First-principles data

With r2SCAN+D3(BJ), we obtain for SiH<sub>3</sub>F (silyl fluoride) (P2<sub>1</sub>/c) (shear strain of +1.5% between the [001] and [010] directions) (remark: doubtful) a hole mass (harmonic mean over directions) of 2.384 m_e.
With SevenNet-0 (machine-learned potential), we obtain for Cu<sub>2</sub>HPSe<sub>4</sub> (P1) a bulk modulus of 30 GPa.
With SevenNet-l3i5 (machine-learned potential), we obtain for Nb<sub>2</sub>Pt (P4/nmm) a volume of 17.6 Å³ per atom.
With r2SCAN, we obtain for TaW6Mo (P4/mmm) a lattice constant a of 4.492 Å, a lattice constant c of 6.374 Å, a density of 17.82 g/cm³ and a mean distance to the nearest neighbour of 2.749 Å.
Calculations on RhCo<sub>2</sub> (Fd-3m) with PBEsol yield a formation energy of 0.08 eV per atom.
With BEEF-vdW, we obtain for LaMoO<sub>4</sub> (I4<sub>1</sub>/a) a magnetic moment of 0.17 μB per atom.
Calculations on Zr4NbN4 (I4/m) with r2SCAN yield a formation energy of -1.69 eV per atom.
Calculations on HfTiV<sub>2</sub>N<sub>4</sub> (Pmm2) (+1.6% [001] uniaxial strain) with PBEsol yield a density of states within about 0.2 eV of the Fermi level of 0.608 states/eV per atom, an energy relative to the unstrained cell of 3.027 meV/atom and a uniaxial stress, positive in tension of 6.591 GPa.